Ni3Si [Pm-3m], Os on Si's site by optB86b-vdW on r2SCAN geometries (remark: not checked against measurements) → Os impurity formation energy, referenced to bulk Os and bulk Si 3.06 eV
hydrogen atom on ruthenium (0001) at a Me-amd precoverage of 3.1 per nm², 1.59 nm² cell, Me-amd: N,N'-dimethylacetamidinate by rev-vdW-DF2 → shortest H-Ru distance (adsorbate H, surface Ru) 1.89 Å
amorphous In-Ga-Zn oxide (In:Ga:Zn = 1:2:1), Zn atom (bonded to 4 O; 3.27 Å from the defect) at interstitial H (charge -1; as a hydroxyl; nearest metals Zn at 2.5 Å, Ga at 2.5 Å, Ga at 2.6 Å, Zn at 2.9 Å and Ga at 3.1 Å) by LAK on r2SCAN geometries (remark: such values missed their lab check; a learned potential made the glass; it may ionize in a larger cell; metals trap two of the electrons, and in HSE06 such forms are almost never as stable as charge +1; includes a lasting rearrangement of the glass) → ⁶⁷Zn NMR quadrupolar coupling parameter C_Q 17.5 MHz
splitting of chemisorbed Ir(CH2CHCH2) into a iridium adatom and adsorbed CH2CHCH2 on Ir(100) by rev-vdW-DF2 (remark: this method puts whole depositions too far uphill) → reaction energy relative to isolated adsorbed species, without coadsorbate interactions -0.02 eV
GaP (F-43m) with Be on 6.25% of the Ga sites (1.5×10²¹ cm⁻³), periodic array of neutral dopants, at the undoped r2SCAN lattice, no spin-orbit coupling by LAK on r2SCAN geometries (remark: not checked against measurements) → Ec(L) − E_CBM in the undoped host 0.234 eV, doping-induced shift of the L valley relative to the conduction band edge -0.009 eV, energy of the zone-centre electron valley measured from the conduction-band edge, without doping 0.657 eV, Δ(EΓ − Ec) of the Γ conduction valley on doping -0.004 eV
Si0.5Ge0.5(100)-(2×1), with one H on each dimer atom, C atom (in C2H5Zn; bonded to 2 H, C and Zn) of the adsorbed product of the step Si-H* + ZnEt2 → Si-ZnEt* + C2H6, coverage 0.82 per nm² by HSE06 ΔSCF on r2SCAN+rVV10 geometries (remark: its lab check passed, but had no case like this; one random arrangement of the alloy; the product may have lower forms) → C 1s core ionization energy (relative to the vacuum level of the surface with no adsorbate, calibrated using one experimental peak) 288.37 eV
dissociative electron attachment to gas-phase OsOF4 yielding F⁻ and OsOF3 by CCSD(T)//ωB97X-D3(BJ) (remark: not checked against measurements; some of this molecule's thresholds have a large triples correction) → thermochemical reaction threshold ΔE(0 K) 0.27 eV
•Al≡N3 dangling bond with an added O, near the interface of Si3N4 on polar-face Al0.25Ga0.75N, Al0.25Ga0.75N side of interface 1 with Si3N4 (Al0.25Ga0.75N(0001), metal polarity), distance 0.7 Å by HSE06 hybrid DFT (remark: one site in one model; the site was built around H, so may be tight; a lower structure may be missing; the passivant also bonds to other atoms; the defect moves or rebonds away from this site; not checked against measurements) → energy released on binding a free O atom, with the defect in charge state -1 both before and after 10.80 eV, O binding energy Eb (free-atom reference, EF at the Al0.25Ga0.75N VBM, positive = bound) 3.59 eV, BE w.r.t. free O atom (positive = bound, midgap EF in Al0.25Ga0.75N) 7.32 eV, oxygen binding energy referenced to the isolated atom in the n-type limit (Fermi energy at the CBM of Al0.25Ga0.75N, positive if favorable) 10.51 eV
bare RuAl(110) surface, ordered monolayer of the thiol C7H8S (R-SH → RS* + ½ H2, R = benzyl), 3.99 molecules/nm², 2 per cell by rev-vdW-DF2 (remark: this kind of calculation missed its lab check; r2SCAN+rVV10's magnetism here may be an artefact; such tilts were far too large) → average tail tilt angle from the surface normal 37.5 degrees
C-type yttrium oxide, Ni_Y center, charge 0, spin 1/2, on the Y site with 6 O at a mean 2.28 Å, about Ci symmetry, nucleus: Y with 6 O at 2.20 to 2.35 Å, 4.0 Å from the atom with the most spin, mean of 2 alike by r2SCAN on HSE06 geometries → net spin within the atom's Voronoi cell 0.002 electrons
2H-MoS2 (P63/mmc) with a substitutional Re_Mo density of 7.7×10²⁰ cm⁻³ (4.17% of the Mo sublattice), layered bulk crystal, periodic neutral dopants, pristine r2SCAN+rVV10 cell, no SOC by HSE06 on r2SCAN+rVV10 geometries (remark: not checked against measurements) → mean energy of the Re d level in the conduction band relative to the VBM 1.77 eV, lower edge of the resonant Re d level in the CB with respect to the VBM 1.71 eV, top of the Re d states in the conduction band, measured from the valence band maximum 1.83 eV, proportion of states occupied in the conduction-band Re d level 0.0 %, dopant (Re) contribution to the Re d level within the conduction band (CB) 27 %
zinc-blende gallium arsenide, Ca interstitial migration, path: the lowest for long-range travel, charge +2 by r2SCAN meta-GGA (remark: this method missed its lab check) → volume of migration, defined as +∂Em/∂p 7.2 Å3, dE_m/dε for in-plane biaxial strain, (001) plane (ε > 0 in tension) -37 meV/%, minimum strain derivative of the migration barrier over orientations, uniaxial stress along [110] (tensile strain positive) -66 meV/%, max. dE_m/dε over orientations (uniaxial stress ∥ [110], tensile ε > 0) 29 meV/%
hydroxylated rutile SnO2(110), with 4.7 terminal OH and 4.7 bridging OH per nm², ordered monolayer of the aminosilane C16H37NSi (O-H* + R-SiMe2(NMe2) → O-SiMe2R* + HNMe2, R = dodecyl), 2.33 molecules/nm², 1 per cell by rev-vdW-DF2 (remark: not checked against measurements; sensitive to the slab's thickness) → SAM formation energy per molecule vs the unfunctionalized surface and gas-phase precursor (negative if exothermic) -1.49 eV, grafting energy per unit area from the vapour onto the ungrafted surface (negative = favourable) -3.5 eV/nm²
hydroxylated monoclinic HfO2 (001) facet with 7.6 μ-OH groups per nm², F atom (bonded to Hf of the surface; F-surface Hf 1.99 Å) of reacted NF3 (split into NO (with O from the slab, on O) and 3 × F (on Hf)), 0.95 nm⁻² coverage by r2SCAN ΔSCF on r2SCAN+rVV10 geometries (remark: not checked against measurements; other products may be lower) → F 1s XPS chemical shift referenced to the F atom bonded to N in the free NF3 molecule -5.70 eV, initial-state contribution to the F 1s core-level shift relative to F bonded to N in gas-phase NF3 -3.89 eV, electronic relaxation part of the fluorine 1s XPS shift, referenced to F attached to N in NF3 vapour -1.81 eV
reaction Sc(cyclo[CCHCHCHCH])Cp2* → ScCp2* + cyclo[CCHCHCHCH]* on Sc/Si-terminated ScSi(010) (axes c < a < b) by r2SCAN+rVV10//rev-vdW-DF2 (remark: this method puts whole depositions too far uphill; an adsorbate's ring lies on the surface, and has nearly left its metal) → reaction energy relative to isolated adsorbed species, without coadsorbate interactions 0.13 eV
elementary step Cu(CH3C(CH2)CH3)* -> Cu* + CH3C(CH2)CH3* over Al/Cu-terminated η2-CuAl(001), axis setting b < c < a by optB88-vdW//rev-vdW-DF2 (remark: this method puts whole depositions too far uphill) → reaction energy relative to isolated adsorbed species, without coadsorbate interactions -0.21 eV